- paraelectric NbLiO3: DFT-PBE (remark: doubtful: it includes the strain energy of another functional's geometry) total energy with respect to the R-3 structure 14.25 meV/atom
- S [P3221]: rev-vdW-DF2 total energy with respect to the R-3 structure -14.66 meV/atom
- LaBa2SbO6 [Fm-3m]: MACE-MPA-0+D3(BJ) (machine-learned potential) total energy with respect to the R-3 structure 8.50 meV/atom
- ST12 C: DFT-PBE (remark: doubtful: it includes the strain energy of another functional's geometry) total energy with respect to the R-3 structure 68.37 meV/atom